Crystal & Space group & Theory & Calculated band gap E$_{g}$ [eV] \\
\hline
WMo$_{2}$O$_{8}$ & C2/m, monoclinic & r²SCAN & 0.00 \\
Mg$_{6}$SnO$_{8}$ & Fm$\bar{3}$m, cubic & r²SCAN0 & 6.83 \\
UIrAl & P-62m & HSE06 & 0.00 \\
HfZrTa$_{6}$Ge$_{4}$ & Amm2, orthorhombic & r²SCAN & 0.00 \\